DFT results

formula	space group	system	method	remark	result
niobium(IV) carbide	P-6m2	-	PBEsol+SOC	-	mean density of states in a window of roughly ±0.2 eV centred on EF 0.843 states/eV per atom; average Fermi velocity 3.549 10⁵ m/s
Ca3ScNSb2	Immm	+0.5% strain applied along the [010] axis	BEEF-vdW	-	theoretical energy band gap 0.00 eV
Ti7Nb6	R-3m	-	SevenNet-l3i5 (machine-learned potential)	-	shear modulus (VRH average) 16.97 GPa; VRH Young's modulus 48.55 GPa; elastic modulus C11 157.7 GPa; elastic modulus C12 111.8 GPa; elastic modulus C13 94.82 GPa; elastic modulus C33 138.1 GPa
MnGe2O5	P-1	-	DFT-PBEsol	not the ground state	atomic volume 10.6 A^3/atom
KRuBi2O6	R3	-1.2% (0001) biaxial strain	DFT-HSE06	-	magnetization M 0.30 μB/atom
Zr2CuAl	P4/mmm	-	DFT-r2SCAN	-	K0 114 GPa
Tl2MnSnTe4	I-42m	-1% (001) biaxial strain	DFT-r2SCAN	-	largest local spin magnetic moment μ_spin 4.371 μB; strain energy 1.015 meV/atom; ⟨σ∥⟩ (tension positive) -0.447 GPa
B2 NiMn	Pm-3m	-	SCAN+rVV10	-	enthalpy of formation -0.26 eV/atom
Ti2Al2C3	C2/m	-	MACE-MPA-0 (machine-learned potential)	-	enthalpy of formation -0.41 eV/atom
Li14Mn2O9	P-3	-	PBEsol+U	-	largest local spin magnetic moment μ_spin 4.458 μB
Ba3PtPd8	R-3m	-	PET-OMAD-S (machine-learned potential)	-	K0 99 GPa
Ru6HfGe4	P-6m2	-	vdW-DF2	-	mean density of states in a window of roughly ±0.4 eV centred on EF 1.107 states/eV per atom